DFT results

When rock-salt TiC (Fm-3m) (type: zinc blende) is calculated with the relaxation of a second structure type (r²SCAN), the (VZB − V_initial)/V_initial is 29.6 % and the theoretical Kohn–Sham gap change on transformation to the zincblende phase is 0.70 eV.